Computed values

formula & case & method & remark & result \\
\hline
germanium (100)-(2×1) surface passivated with one OH and one H per dimer, OH groups in a line on one side of the dimer row & reaction O-H* + Ti(NMe2)4 → O-Ti(NMe2)3* + HNMe2 (first ligand exchange), 1.28 nm² simulation cell & ωB97M-V//r²SCAN+rVV10 & not checked against measurements & reactant adsorption energy (negative if bound) -0.93 eV; reaction energy ΔE, separated reactants → separated products -1.43 eV; reaction energy to the adsorbed product state, referenced to the separated reactants, before desorption -1.53 eV; desorption energy of the volatile product 0.09 eV \\
hydroxylated α-cristobalite SiO2(101) (single silanols, 4.9 OH/nm²) & reaction O-ZrCl(OH)2* + H2O → O-Zr(OH)3* + HCl (co-reactant's ligand exchange; following O-H* + ZrCl4 → O-ZrCl3* + HCl and then O-ZrCl3* + H2O → O-ZrCl2(OH)* + HCl and then O-ZrCl2(OH)* + H2O → O-ZrCl(OH)2* + HCl; the grafted Zr is bonded to one O and one OH of the surface), computational cell spanning 1.63 nm^2 & RPBE//r²SCAN+rVV10 & not checked against measurements & E_ads before reaction (negative = bound) -0.31 eV; overall reaction energy ΔE (isolated reactants → isolated products) 0.37 eV; ΔE_rxn from separated reactants to products still adsorbed on the surface 0.20 eV; energy of desorption of the volatile reaction product 0.17 eV \\
β-Si3N4(0001) with 6.0 NH2 and 6.0 NH per nm² & reaction N-Ta(NH2)(NMe2)3* + NH3 → N-Ta(NH2)2(NMe2)2* + HNMe2 (co-reactant's ligand exchange; following N-H* + Ta(NMe2)5 → N-Ta(NMe2)4* + HNMe2 and then N-Ta(NMe2)4* + NH3 → N-Ta(NH2)(NMe2)3* + HNMe2; the grafted Ta is bonded to one NH of the surface), 1.50 nm² cell & HSE06-D3(BJ)//r²SCAN+rVV10 with a ωB97M-V cluster correction & not checked against measurements & E_ads before reaction (negative = bound) -0.45 eV; overall reaction energy ΔE (isolated reactants → isolated products) -0.01 eV; ΔE_rxn from separated reactants to products still adsorbed on the surface -0.05 eV; energy of desorption of the volatile reaction product 0.04 eV \\
H-covered Si(001)-2×1 with unrebonded SB steps & reaction SnH4(g) + H* → SnH3* + H2(g) (exchange with a surface group; the molecule's Sn atom gives one of its own H atoms to the leaving group, and takes the surface's) at a surface Si atom at a step's edge, 4.73 nm² cell & ωB97M-V//r²SCAN+rVV10 & not checked against measurements & reactant adsorption energy (negative if bound) -0.31 eV; reaction energy ΔE, separated reactants → separated products -0.32 eV; reaction energy to the adsorbed product state, referenced to the separated reactants, before desorption -0.40 eV; desorption energy of the volatile product 0.08 eV \\